{"compound": "CaMgAg4Si2S8", "space_group": "Amm2", "method": "PET-OMat-S (machine-learned potential)", "volume [Å³ per atom]": 22.9}
{"compound": "CsSrBi", "space_group": "P4/nmm", "system": "pressurized to 3 GPa", "method": "DFT-r2SCAN", "elastic constant C13 [GPa]": 21.13, "elastic constant C33 [GPa]": 40.52, "elastic constant C44 [GPa]": 1.00, "Poisson's ratio (Hill average)": 0.411}
{"compound": "LaMn2", "space_group": "Fd-3m", "system": "on the lattice of LaAl2", "method": "r2SCAN+rVV10", "magnetic moment [μB per atom]": 2.20}
{"compound": "BaSrMgGa2P4", "space_group": "Cm", "method": "DFT-r2SCAN", "electron effective mass [electron masses]": 0.33}
{"compound": "Sr2ZrTaO6", "space_group": "Fm-3m", "method": "r2SCAN+SOC", "density of states within about 0.2 eV of the Fermi level [states/eV per atom]": 0.197}
{"compound": "Ni2Sn3", "space_group": "P-3m1", "method": "DFT-r2SCAN", "density of states within about 0.2 eV of the Fermi level [states/eV per atom]": 0.508}
{"compound": "NaScPb2O6", "space_group": "R3", "method": "vdW-DF-C09", "volume [Å³ per atom]": 13.6}
{"compound": "CaSiF6", "space_group": "R-3", "method": "sX-LDA", "remark": "doubtful", "hole mass (harmonic mean over directions) [m_e]": 8.656}
{"compound": "SrTaO3", "space_group": "I4/mcm", "method": "WC", "calculated band gap [eV]": 0.00}
{"compound": "Ta6FeP2", "space_group": "P-62m", "method": "r2SCAN+SOC", "volume [Å³ per atom]": 15.6}
{"compound": "C12H24N2S2", "space_group": "P-1", "method": "DSH", "calculated band gap [eV]": 4.87}
{"compound": "ThCuSbO", "space_group": "P4/nmm", "method": "MACE-MPA-0 (machine-learned potential)", "remark": "without LO-TO splitting", "highest zone-center phonon [cm⁻¹]": 340}